Within PBEsol+SOC, Ba2UNiO6 (Fm-3m) is found to have a magnetization M of 0.20 μ_B/atom.
Within DFT (LDA), Hf2VS2Se4 (P-3m1) (-1.6% uniaxial strain along [0001]) is found to have a magnetization M of 0.12 μ_B/atom.